First-principles data

With r2SCAN, we obtain for a (110) thin film of MgScZr$_{2}$ (thickness ≈ 9 Å, Li substituted for the outermost Mg) a DOS within ~0.2 eV of E$_{F}$ of 1.332 states/eV per atom.
Calculations on substitutional cobalt on the aluminum site (Co$_{\mathrm{Al}}$) in CsCl-type AlPd (1/16 substitution) with PBEsol (remark: doubtful) yield a M$_{tot}$ per cell of 0.944 μB.
Calculations on a (010)-oriented surface of Al$_{4}$GaIr in No. 141 (8.4 Å slab) with HSE06 yield a DOS within ~0.2 eV of E$_{F}$ of 0.313 states/eV per atom.
Calculations on Ir$_{2}$O$_{6}$Y in No. 162 with PBEsol (remark: not the ground state) yield a transverse elastic wave velocity in the polycrystal of 2.415 km/s and a Debye characteristic temperature from elastic data of 350.7 K.